Simulation summary

According to r2SCAN+rVV10, a full inhibitor layer of acetylacetone (enol) (bound by Hacac → C5H7O2* + ½ H2) on pristine Co(0001) (supercell area 1.47 nm², surface density 2.7 molecules per nm²) has an average C-Co distance in the surface bonds of 2.10 Å, an average O-Co distance in the surface bonds of 2.06 Å, a mean Bader (QTAIM) charge of a molecule's largest adsorbed fragment of -1.23 e and a change in surface dipole moment per simulation cell from the uninhibited surface (positive when its positive end faces outward) of 1.59 e Å.